First-principles data

Si₂C₃ (Imma), biaxially strained by +1.6% in the (010) plane | GFN1-xTB (tight binding) | cell volume per atom: 11.5 A^3/atom
Ag₆AsPO₈ (R3), biaxially strained by -3% in the (101̄0) plane | CHGNet 0.3.0 (machine-learned potential) | cell volume per atom: 14.5 A^3/atom
MgPbZn2Te4 (Amm2) | DFT-HSE06 | calculated density: 5.250 g cm⁻³ | average distance from each atom to its closest neighbor: 2.756 Å | lattice parameter a: 4.490 Å | b-axis lattice constant: 9.210 Å | length of lattice vector c: 13.35 Å | avg. NN distance at the Pb site (4 neighbors): 3.068 Å
ZrPdSi (Pnma), biaxially strained by +4.5% in the (001) plane | DFT-r2SCAN | cell volume per atom: 17.4 A^3/atom
Be₃ZnTe₃S (R3m), Cm ordering, 50% unlike pairs | DFT-r2SCAN | energy per atom referenced to the R3m atomic arrangement: 0.001 meV atom⁻¹
RhGe (Pnma), shear strain of +1.5% between the [010] and [001] directions | DFT-PBEsol | density of states within about 0.2 eV of the Fermi energy: 0.451 states/eV per atom | energy difference ΔE with respect to the unstrained lattice: 0.861 meV atom⁻¹ | shear stress component: 1.235 GPa
SrPbO3 (I4/mcm) | DFT-r2SCAN | calculated density: 7.708 g cm⁻³ | average distance from each atom to its closest neighbor: 2.246 Å | lattice parameter a: 5.854 Å | length of lattice vector c: 8.621 Å | avg. NN distance at the Pb site (6 neighbors): 2.155 Å; vs measured: SrPbO3 (orthorhombic distorted perovskite, Pnma): density = 7.79 g/cm³
Ru₃Co₃Ni (I4mm) | DFT-HSE06 | theoretical energy gap: 0.00 eV
FeIn4 (Im-3m), spins 120° spiral | rVV10 (remark: doubtful) | energy relative to the FM-initialized state: 153.9 meV per Fe atom
AuGaSe₂ (P4̄m2) | RPA@r2SCAN | formation energy per atom: -0.33 eV per atom
Ce₂Li₂O₂TeS (Imma) | MACE-MPA-0 (machine-learned potential) | formation energy per atom: -2.30 eV per atom
ZrIrCo (Imma) | SG4 | density of states within about 0.2 eV of the Fermi energy: 1.152 states/eV per atom
HfRhPdZn (I4̄m2) | OFR2 | cell volume per atom: 15.2 A^3/atom
MgCdHgS₃ (C222₁) | DFT-HSE06 | energy per atom referenced to the Imm2 atomic arrangement: -0.323 meV atom⁻¹
Pb₃CdSe₄ (P4/mmm), biaxially strained by -1% in the (100) plane | DFT-r2SCAN | energy difference ΔE with respect to the unstrained lattice: 1.876 meV atom⁻¹ | mean in-plane stress σ∥ (positive = tensile): -1.023 GPa
PdAg (P2₁/m) | MACE-MPA-0 (machine-learned potential) | cell volume per atom: 16.8 A^3/atom
ZrTi₃Pd₄In₂Sb₂ (C2) | DFT-HSE06 | cell volume per atom: 19.9 A^3/atom
Pb₃HgSe₂Te₂ (R3̄m) | DFT-HSE06 | theoretical min. direct gap: 1.105 eV
Ta₃Cu₂ (I4/mmm) | EAM (force field) | elastic modulus C44: 66.85 GPa | νH: 0.349 | longitudinal acoustic velocity (polycrystalline average): 3.610 km s⁻¹ | polycrystalline shear wave velocity: 1.739 km s⁻¹ | elastic Debye temperature θD: 232.1 K
MoMnCo₆ (P6̄m2) | DFT-r2SCAN (remark: doubtful) | lattice parameter a: 5.031 Å | length of lattice vector c: 4.155 Å | calculated density: 9.197 g cm⁻³ | average distance from each atom to its closest neighbor: 2.483 Å
PbMgSe₂ (P4/mmm) | DFT-HSE06 (remark: doubtful: it includes the strain energy of another functional's geometry) | formation energy per atom: -0.54 eV per atom
CrPt₅P (P4/mmm), spin polarization neglected | r2SCAN-L (remark: doubtful: it includes the strain energy of another functional's geometry) | ΔE vs. ferromagnetic start: 1264 meV per Cr atom
InFeI3 (C2/m) | DFT-HSE06 | largest local magnetic moment (spin contribution): 3.525 μB
MgPb2SnTe3S (Pm) | DFT-r2SCAN | harmonic mean of the directional hole effective masses: 0.167 mₑ
NaCrS₂ (P3̄m1) | RPA@r2SCAN | formation energy per atom: -1.28 eV per atom
CsOsF₆ (R3̄m), uniaxially strained by +1% along [11̄00] | DFT-HSE06 | theoretical energy gap: 3.65 eV
K₂NaLaF₆ (P4/mcc) | BLYP+D3 | formation energy per atom: -3.61 eV per atom
LiNaBi2Te4 (P2/m) | DFT-PBEsol | elastic Debye temperature θD: 176.7 K
Sr₂Al₂Te₅ (P3̄m1) | PBEsol+D3 (remark: doubtful: the gap is so narrow that the bands may be crossed or inverted) | theoretical min. direct gap: 0.131 eV
Ba₂Cu₂AsSbF₂ (P4mm) | DFT-PBEsol | theoretical energy gap: 0.00 eV
RbKMnF₆ (F4̄3m), tetrahedral magnetic structure | Hartree-Fock (remark: doubtful: the k-mesh, or the interpolation on it, may be too coarse) | energy difference ΔE with respect to the FM-initialised solution: -0.259 meV per Mn atom
Tl2TeS4 (C2/m) | PET-OMat-S+D3(BJ) (machine-learned potential) | formation energy per atom: -0.11 eV per atom